When monoclinic HfMoS4 (space group Pm, monoclinic) ((001) plane strained biaxially by -2%) is calculated with PBE+D3(BJ), the largest Hf–ligand distance in the first coordination shell is 2.550 Å and the strain perpendicular to the (001) plane is 1.055 %. We ran GGA-PBE on orthorhombic Hf5TaN6 (space group Amm2, orthorhombic) ((001) plane strained biaxially by -1.6%) and found that its largest Hf–ligand distance in the first coordination shell is 2.293 Å and its strain perpendicular to the (001) plane is 0.894 %. We ran GGA-PBE on monoclinic HfZrTi2O8 (space group Pm, monoclinic) (uniaxially strained by +1% along [001]) and found that its largest Hf–ligand distance in the first coordination shell is 2.152 Å and its average lateral strain is -0.550 %. When Hf6ZrN7 (space group C2/m) (+1.6% biaxial strain in the (001) plane) is calculated with r²SCAN, the largest Hf–ligand distance in the first coordination shell is 2.298 Å and the strain perpendicular to the (001) plane is -1.061 %. We ran GGA-PBE on monoclinic HfO2 (space group P21/c) (+2.4% uniaxial strain along [010]) and found that its largest Hf–ligand distance in the first coordination shell is 2.292 Å and its average lateral strain is -0.925 %. We ran GGA-PBE on orthorhombic HfWO4 (space group Pmn21, orthorhombic) ((001) plane strained biaxially by +1.2%) and found that its largest Hf–ligand distance in the first coordination shell is 2.136 Å and its strain perpendicular to the (001) plane is -1.584 %. We ran GGA-PBE on orthorhombic GeHfO4 (space group Cmmm, orthorhombic) and found that its largest Hf–ligand distance in the first coordination shell is 2.122 Å. We ran GGA-PBE on monoclinic Hf2ZrTiO8 (space group C2/m, monoclinic) ((001) plane strained biaxially by -1.5%) and found that its largest Hf–ligand distance in the first coordination shell is 2.101 Å and its strain perpendicular to the (001) plane is 1.811 %. When HfZrTi2Si4 (space group Pm) (-1% biaxial strain in the (001) plane) is calculated with GGA-PBE, the largest Hf–ligand distance in the first coordination shell is 2.842 Å and the strain perpendicular to the (001) plane is 0.892 %. When orthorhombic Sn3HfF10 (space group Pmmm, orthorhombic) (at 9 GPa) is calculated with GGA-PBE, the largest Hf–ligand distance in the first coordination shell is 2.161 Å and the volumetric strain is -9.069 %. We ran GGA-PBE on orthorhombic BaSrHfTiO6 (space group Pmmm, orthorhombic) and found that its largest Hf–ligand distance in the first coordination shell is 2.096 Å. When Hf3ZrO8 (space group P1) (+0.75% biaxial strain in the (001) plane) is calculated with r²SCAN, the largest Hf–ligand distance in the first coordination shell is 2.251 Å and the strain perpendicular to the (001) plane is -0.491 %. When HfNb3O8 (space group Immm) is calculated with r²SCAN, the largest Hf–ligand distance in the first coordination shell is 2.095 Å. When orthorhombic Ba3HfTi2O9 (space group Cmmm, orthorhombic) (uniaxially strained by -1% along [100]) is calculated with GGA-PBE, the largest Hf–ligand distance in the first coordination shell is 2.099 Å and the average lateral strain is 0.231 %. When orthorhombic HfNBr (space group Pmmn, orthorhombic) (at 8 GPa) is calculated with PBE+D3(BJ), the largest Hf–ligand distance in the first coordination shell is 2.111 Å and the volumetric strain is -13.03 %. We ran r²SCAN on orthorhombic HfSn3O8 (space group C222, orthorhombic) ((001) plane strained biaxially by -1.5%) and found that its largest Hf–ligand distance in the first coordination shell is 2.098 Å and its strain perpendicular to the (001) plane is 1.777 %. When HfTiGe2 (space group Pmma) is calculated with GGA-PBE, the largest Hf–ligand distance in the first coordination shell is 2.702 Å. When monoclinic HfSSe (space group C2/m, monoclinic) (at 1.5 GPa) is calculated with PBE+D3(BJ), the largest Hf–ligand distance in the first coordination shell is 2.651 Å and the volumetric strain is -3.860 %. When orthorhombic HfVSiGe (space group Pmm2, orthorhombic) ((001) plane strained biaxially by +2.4%) is calculated with GGA-PBEsol, the largest Hf–ligand distance in the first coordination shell is 3.033 Å and the strain perpendicular to the (001) plane is -2.565 %. When orthorhombic HfTa2NbC4 (space group Cmmm, orthorhombic) (uniaxially strained by +1.5% along [100]) is calculated with GGA-PBE, the largest Hf–ligand distance in the first coordination shell is 2.287 Å and the average lateral strain is -0.355 %. When orthorhombic ZrHf2NbN4 (space group Cmmm, orthorhombic) (uniaxially strained by +2.4% along [010]) is calculated with GGA-PBEsol, the largest Hf–ligand distance in the first coordination shell is 2.295 Å and the average lateral strain is -0.344 %. We ran PBE+D3(BJ) on Hf3Ta2S2Se8 (space group Cm) (-1% biaxial strain in the (010) plane) and found that its largest Hf–ligand distance in the first coordination shell is 2.704 Å and its strain perpendicular to the (010) plane is 0.284 %. When monoclinic HfSnS3O (space group Cm, monoclinic) (uniaxially strained by +1.2% along [010]) is calculated with r²SCAN, the largest Hf–ligand distance in the first coordination shell is 2.210 Å and the average lateral strain is -0.263 %. When orthorhombic HfZr3O8 (space group Pmm2, orthorhombic) ((100) plane strained biaxially by +1.6%) is calculated with r²SCAN, the largest Hf–ligand distance in the first coordination shell is 2.066 Å and the strain perpendicular to the (100) plane is -1.212 %.